formula  symmetry  case  method  remark  result  measured
HfSn2SiO8  P-1, triclinic  -  MACE-MPA-0 (machine-learned potential)  doubtful: the cell and its end members may not have kept one structure  excess enthalpy over a mechanical mixture of R-3 Sn3SiO8 and R-3 Hf3SiO8 3.134 meV atom⁻¹  -
Ge3Si  P63mc  neutral Ge vacancy (next to 1 Ge and 3 Si), 32-atom cell, Ge-rich  DFT-PBE  doubtful  E_f 2.86 eV  -
fluorite-type Al2Cu(110) slab  Fm-3m, cubic  6.1 Å thick film  PBEsol+D3  -  vacuum work function 4.55 eV  -
ZnSiN2  P3m1  (11-20) surface, 6.1 Å film  revPBE+D3(BJ)  -  IP 5.26 eV  -
ordered Ga0.5Al0.5P  R3m, rhombohedral  Ge on the P site (Ge_P) (next to 1 Al and 3 Ga), on 1 of 14 sublattice sites  DFT-PBE  doubtful: it includes the strain energy of another functional's geometry  substitutional energy 1.95 eV  -
ordered Ge0.3Si0.7  C2, monoclinic  In on the Ge site (In_Ge) (site 1 of 2), on 1 of 9 sublattice sites  GFN1-xTB (tight binding)  -  theoretical largest spacing between adjacent energy levels near the Fermi level 0.244 eV; theoretical energy separation between the highest filled and lowest empty states 0.000 eV  Ge0.3Si0.7 (alloy, amorphous): optical gap = 1.5 eV (film, hydrogenated (a-Si1-xGex:H))
InCu3O2(0001) slab  R-3m, rhombohedral  6.5 Å thick film  PBE+U+D3(BJ)  -  theoretical smallest valence-to-conduction band gap at the same k-point 1.383 eV  -
ordered Hf0.5Zr0.5O2  Pban, orthorhombic  Ta on the Zr site (Ta_Zr), on 1 of 4 sublattice sites  DFT-PBEsol  doubtful  maximum atom-resolved spin moment 0.622 μ_B  -